{"compound": "3C-silicon carbide", "system": "Ni(Si), in the growth that favours it most, with chemical potentials relative to the elements of -0.49 eV for Ni and -0.59 eV for Si", "method": "r2SCAN with HSE06 band edges", "remark": "not checked against measurements", "E_f(q = +2, E_F = E_VBM) [eV]": 2.90, "E_f(q = +1, E_F = E_VBM) [eV]": 3.37, "E_f(q = 0, E_F = E_VBM) [eV]": 4.27, "E_f(q = -1, E_F = E_VBM) [eV]": 5.62, "E_f(q = -2, E_F = E_VBM) [eV]": 8.37, "formation energy ΔE_f with the Fermi level at the center of the bandgap [eV]": 4.27}